DFT results

hexagonal La2O3 (P-3m1), Cr on La's site, charge 0, spin 3/2, about Cs symmetry, nucleus: La with 7 O at 2.37 to 2.77 Å, 3.89 Å from the atom with the most spin, mean of 2 alike by DD-PBE0 on HSE06 geometries (remark: hardly checked against measurements for such a metal; the isotropic part lacks core polarization) → isotropic ¹³⁹La hyperfine coupling a -1.31 MHz, axial ¹³⁹La hyperfine coupling b (A∥ = a + 2b) 0.19 MHz
added Rh atom in a-CaMgSi<sub>2</sub>O<sub>6</sub>, net charge 0, mean of the cells by r²SCAN (remark: a learned potential made the glass) → Bader charge of Rh (at the transition state of migration) -0.02 e, net spin moment (at the transition state of migration) 1 μB, distance from Rh to its nearest atom (at the transition state of migration) 2.20 Å, strain energy of the glass (at the transition state of migration) 1.00 eV